Compound; Space group; Functional; Formation energy from the elements [eV per atom]
Sc5IrZn4; P4/mmm; r2SCAN; -0.6